| Crystal | Case | Theory | Remark | Result |
|---|---|---|---|---|
| silicon (111) surface terminated with one CH<sub>3</sub> group per outermost atom | band of the antisymmetric deformation of CH3 bonded to Si (18 modes per cell), 1.2 nm² cell | GGA-PBEsol | not checked against measurements; rough, from few k-points | IR intensity per cell summed over both in-plane directions 46 km/mol |
| OH-terminated α-cristobalite SiO<sub>2</sub>(101) with 4.9 single Si-OH groups per nm² | band of the O-H stretch of OH bonded to Hf and Si (one mode per cell) at the reacting site before the step Hf-O-H* + SiCl4 → Hf-O-SiCl3* + HCl (earlier: HfCl4 binds at O-H and loses Cl as HCl, then H2O replaces the grafted group's Cl with OH, releasing HCl (three times)), 1.6 nm² cell | rev-vdW-DF2 | not checked against measurements | integrated IR absorption intensity per cell, polarised along the surface normal 14 km/mol |
| β-Si<sub>3</sub>N<sub>4</sub>(0001) with 6.0 NH<sub>2</sub>/nm² and 6.0 NH/nm² | band of the antisymmetric C-H stretch of CH3 bonded to Si (4 modes per cell) at the reacting site after the step N-H* + SiMe3(NMe2) → N-SiMe2(NMe2)* + CH4, 1.5 nm² cell | rev-vdW-DF2 | not checked against measurements; the product may have lower forms | integrated IR absorption intensity per cell, polarised along the surface normal 18 km/mol |